Calculated properties

r²SCAN+rVV10 on rev-vdW-DF2 geometries gives an ordered monolayer of the carboxylic acid C8H8O2 (R-COOH → RCOO* + ½ H2, R = benzyl) on clean Au(111) (3.92 molecules per nm², 2 per cell) (remark: this kind of calculation missed its lab check; such changes were mostly too negative; without the herringbone reconstruction) a change in work function after coating (Δφ) of -0.51 eV.
r²SCAN predicts that the point defect Rh_{N} in Ta4N3 in I4/mmm (vacancy-ordered rock-salt structure, the lowest of the inequivalent sites) (remark: not checked against measurements; the ideal crystal is unstable in this method) has a dissolution energy of Rh with bulk Rh and N2 as reference states of 6.74 eV.
r²SCAN predicts that the 15 O atoms (those within 4 Å of the defect) at an O vacancy holding one H (charge -1; as H on metal; the missing O was bonded to 1 Ga and 3 Zn; nearest metals Ga at 1.6 Å, Zn at 1.8 Å, Zn at 2.1 Å, Zn at 2.7 Å and Ga at 3.2 Å) in non-crystalline Ga-Zn oxide of metal composition Ga:Zn = 1:5 (remark: not checked against measurements; a learned potential made the glass; metals trap two of the electrons, and in HSE06 such forms are almost never as stable as charge +1; without the cell's charged background, about 0.2 eV higher per unit of positive charge) has a mean initial-state O 1s core-level shift (CLS) in binding energy vs. the same atoms without the defect of -0.09 eV.
ωB97M-V/SMD//B3LYP-D4 predicts that the aqueous cleavage of the Si-O bond of Si(OH)F2-OSiH3 (a cluster model of SiO2) by HF with H3PO4 (3 further explicit waters, etchant at 1 mol/L, its parts already together, associative path) (remark: this method missed its lab check) has a Gibbs energy of activation at 25 °C taken as the largest increase from the reactants or any preceding minimum of 41.6 kJ/mol and a base-10 logarithm of the per-bond Eyring rate in s⁻¹ at 25 °C and a pre-associated etchant concentration of 1 mol L⁻¹ of 5.5.
harmonic transition-state theory on r²SCAN+rVV10//rev-vdW-DF2 predicts that the reaction Al(CH2CHCH2)I* → Al(CH2CHCH2)* + I* on Al-terminated NiAl(100) (remark: the same calculation in rev-vdW-DF2 missed its lab check on barriers) has a lg(k_fwd/s⁻¹) at 200 °C of 12.3, a lg(k_fwd/s⁻¹) at 300 °C of 12.3, a lg(k_fwd/s⁻¹) at 400 °C of 12.3 and a log10 of the backward rate constant in site⁻¹ s⁻¹ at 300 °C and unit coverages of 7.8.
HSE06 on r²SCAN geometries gives F-43m AlAs containing 3.4×10²⁰ cm⁻³ of Se_As defects (1.56% of As sites) (periodic array of neutral dopants, at the undoped r2SCAN lattice, no spin-orbit coupling) (remark: not checked against measurements) a Fermi level position above the CBM of 0.222 eV.
HSE predicts that Hf on Al's site next to N on O's site in α-Al2O3 in R-3c (charge -1, spin 1/2, about C1 symmetry, nucleus: O with 4 Al at 1.85 to 1.98 Å, 3.36 Å from the atom with the most spin) has an integrated p spin density inside the atomic PAW sphere of 0.004 electrons.
PBEsol ΔSCF on r²SCAN+rVV10 geometries gives a C atom (bonded to N and 3 C) of intact adsorbed Ta(NtBu)(NEt2)3 on bare β-Si3N4(0001) (coverage 0.67 per nm²) (remark: not checked against measurements; the surface is metastable, as it has a lower form) a core-level C 1s binding-energy shift (relative to C bonded to N and 3 C in gaseous Ta(NtBu)(NEt2)3) of 0.99 eV.
r²SCAN+rVV10 on rev-vdW-DF2 geometries predicts that an ordered monolayer of the carboxylic acid C5H10O2 (R-COOH → RCOO* + ½ H2, R = butyl) on bare CoSi2(111), ending in a Si-Co-Si trilayer (5.47 molecules per nm², 2 per cell) (remark: not checked against measurements; includes a rearrangement of the surface) has a reaction energy per molecule relative to the uncoated surface and gas-phase molecules (negative = favorable) of -1.29 eV.
DD-PBE0 on HSE06 geometries predicts that the Li_{i}–Y_{Hf} center in monoclinic hafnia (charge +1, spin 1/2, about C1 symmetry, nucleus: Y with 7 O at 2.16 to 2.35 Å, part of the defect, 2.28 Å from the atom with the most spin) (remark: a lower, rearranged state exists; the isotropic part lacks core polarization) has an A_iso(⁸⁹Y) of 3.65 MHz and a ⁸⁹Y dipolar hyperfine coupling constant T (A∥ = A_iso + 2T) of -0.28 MHz.
HSE06-D3(BJ)//r²SCAN+rVV10 predicts that the reaction O-H* + O-ZnCl* → (O)2Zn* + HCl (later ligand exchange; following O-H* + ZnCl2 → O-ZnCl* + HCl; the grafted Zn is bonded to one O and one OH of the surface) on amorphous SiO2 with 4.1 OH groups per square nanometer (1.45 nm² cell) (remark: not checked against measurements; one patch of a glass that a learned potential made) has a ΔE_r at the best site identified, products at infinite separation of 1.89 eV.
ωB97M-V/SMD//B3LYP-D4 gives the transition state of neutral hydrolysis of the Ge-Se bond in GeH2(OH)-SeGeH3 (GeSe cluster) in aqueous solution (3 further explicit waters, in pure water, direct path with no adduct; at this point: Ge-O forms, Ge-Se breaks and H transfer) a WBI(Ge–Se_leaving) of 0.33, an IAO partial charge of the central Ge of 1.06 e, an intrinsic atomic orbital (IAO) charge of the departing selenium of -0.78 e and a Wiberg bond index of the forming Ge–O bond of 0.58.
r²SCAN predicts that an O atom (bonded to 3 In and 1 Zn; 2.17 Å from the defect) at an O vacancy holding two H (charge +2; as one H on metal and a hydroxyl; the missing O was bonded to 3 In; nearest metals In at 2.0 Å, In at 2.1 Å, In at 2.3 Å, Zn at 3.4 Å and In at 3.6 Å) in amorphous In-Zn oxide (In:Zn = 5:1) (remark: not checked against measurements; a learned potential made the glass; without the cell's charged background, about 0.2 eV higher per unit of positive charge; with the core hole its sign may differ) has an O 1s binding energy shift in the initial-state approximation, relative to the O mean in the pristine film of 0.13 eV and an initial-state oxygen 1s core-electron binding energy minus that of the same atom without the defect of 0.22 eV.
TASK on r²SCAN geometries gives GaN (P63mc) with Zr on 2.78% of the Ga sites (1.2×10²¹ cm⁻³) (periodic array of neutral dopants, at the undoped r2SCAN lattice, no spin-orbit coupling) (remark: not checked against measurements) an Ω_cell × rms electron–dopant matrix element M_kk′ for k and k′ 0.61 Å⁻¹ apart at 1.21 eV from the band edge of 17 eV Å³.
r²SCAN predicts that an O atom (bonded to 3 In; to 4 In without the defect; 3.02 Å from the defect) at an O vacancy holding one H (charge -1; as H on metal; the missing O was bonded to 3 In; nearest metals In at 2.0 Å, In at 2.1 Å, In at 2.3 Å, In at 3.1 Å and In at 3.3 Å) in non-crystalline In–Ga–Zn oxide with [In]:[Ga]:[Zn] = 4:1:1 (remark: not checked against measurements; a learned potential made the glass; metals trap two of the electrons, and in HSE06 such forms are almost never as stable as charge +1; includes a lasting rearrangement of the glass; without the cell's charged background, about 0.2 eV higher per unit of positive charge; with the core hole its sign may differ) has an O 1s binding energy shift in the initial-state approximation, relative to the O mean in the pristine film of -0.24 eV and an initial-state oxygen 1s core-electron binding energy minus that of the same atom without the defect of -0.11 eV.
r²SCAN on r²SCAN+rVV10 geometries predicts that a C atom (bonded to H, N and 2 C; one of 2 alike) of intact adsorbed SiH3(NiPr2) on clean, distorted cubic TaN(100) surface (coverage 0.65 per nm²) (remark: the thin slab distorts; the surface is metastable, as it has a lower form; at best metastable, as a reacted form is lower; the hole is probably overscreened in this small cell) has a Bader charge of C with the core hole (hole charge included) of -0.72 e and an adsorbate Bader electron gain in the core-hole state (overstates charge transfer) of 0.37.
r²SCAN predicts that tin substituting for cobalt at the coincidence interface between Si-terminated CoSi2(111) and β-Si3N4(0001) (one solute atom per 0.49 nm², matched at 4:1 surface cells, rotated by 0°, Si3N4 strained by -1.2% and -1.2%) (remark: not checked against measurements; an idealized interface, with no sites tried inside the Si3N4; depends on the coverage, as the cell is narrow; the fracture surfaces are metastable) has a substitutional-solute segregation energy to the CoSi2 fracture surface from bulk CoSi2 (negative for favorable segregation) of -2.96 eV.
r²SCAN predicts that one Ar atom captured by the Al monovacancy in Mo3Al in Pm-3n (Ar next to 12 Mo) has an energy quantum of the softest of the three localised argon vibrations with the host held fixed of 11 meV, a second-lowest of the three local vibrational mode energies of Ar (host atoms fixed) of 15 meV and a highest of the three localised-mode energies of argon (frozen host) of 17 meV.
TASK on r²SCAN+rVV10 geometries predicts that 2H-phase MoTe2 (P63/mmc) with 6.25% substitution of Sb for Te (dopant density 1.6×10²¹ cm⁻³) (bulk layered crystal, periodic array of neutral dopants, at the undoped r2SCAN+rVV10 lattice, no spin-orbit coupling) (remark: not checked against measurements; the band is ill-defined at some k-points) has an unfolded spectral weight at the Fermi wave vector k_F of 56 %, a projection of the band onto Sb atoms at the Fermi surface of 7.8 % and a projected weight of the undoped band on the atom to be replaced, at the Fermi surface of 1.2 %.
HSE06 on r²SCAN geometries gives an O atom (bonded to 2 In and 1 Ga; 3.38 Å from the defect) at an O vacancy with one H 2.5 Å away (charge -1; as H on metal; the missing O was bonded to 3 In; the metals nearest to the vacant site are In at 1.6 Å, In at 1.9 Å, In at 2.2 Å, Ga at 3.2 Å and In at 3.5 Å) in non-crystalline In-Ga oxide of metal composition In:Ga = 1:1 (remark: such values missed their lab check; a learned potential made the glass; metals trap two of the electrons, and in HSE06 such forms are almost never as stable as charge +1) a ¹⁷O quadrupole coupling C_Q (eQV_zz/h) of 3.67 MHz.
r²SCAN-D4//ωB97X-D3(BJ) predicts that the post-reactive complex in the gas-phase reaction of Pt(CH2CHCH2)2 with CH3CH2OH to give Pt(CH2CHCH2)(CH3CH2O) and CH3CHCH2 (singlet) (remark: not checked against measurements) has a 298 K enthalpy referenced to the isolated reactants of -26.4 kJ/mol.
r²SCAN+rVV10//rev-vdW-DF2 predicts that the reaction Ir(CH2CHCHCH2)(Cp)* + O* → Ir(Cp)* + CH2CHCHCH2O* on Ir(211) precovered with 7.7 O per nm² (1.82 nm² cell) (remark: the same calculation in rev-vdW-DF2 missed its lab check on clean surfaces' barriers; the barrier may be too high, as the path starts above the reactants' lowest state; the barrier may be too low, as DFT didn't follow the whole path; DFT didn't follow the whole path) has a ΔE‡ from the separately adsorbed reactants of 2.06 eV.
r²SCAN+rVV10 gives (Sr, Zr) co-substituted perovskite CaTiO3 (6 Sr on Ca sites and 6 Zr on Ti sites per 8 formula units) (one quasi-random cell, stress-free, space group P1) (remark: not checked against measurements) a Sr-site ECoN of 8.5, a maximum strontium offset with respect to its site in the ideal structure of 0.24 Å, a mean bond distance around Zr of 2.088 Å, a minimum first-shell bond length R_min of Zr of 2.044 Å, a Zr-site ECoN of 6 and a maximum zirconium offset with respect to its site in the ideal structure of 0.07 Å.
HSE gives the H_{i}–W_{Hf} center in ordered Hf0.5Zr0.5O2 in Pc (net spin 2 μB at charge +1 and 1 μB at charge 0, in a metastable form at charge +1) a ΔQ (+1/0) of 4.00 amu^½ Å and a largest single-atom relaxation between charge states +1 and 0 of 1.07 Å.